First-principles data

VASP (HSE06 single points, Freysoldt) run on 3-fold coordinated VO with a neighboring Ti atom in HfO2 for Δμ(O) = −3 eV finished: thermal ionisation energy of the first trapped electron = 2.26 eV, U value of the defect = 0.222 eV, binding energy = 0.456 eV